Formula	Space group	System	Method	Tensile surface stress averaged over directions [N/m]
YRu4B4	I41/acd	(101) surface, ending in B over Ru	r2SCAN meta-GGA	1.4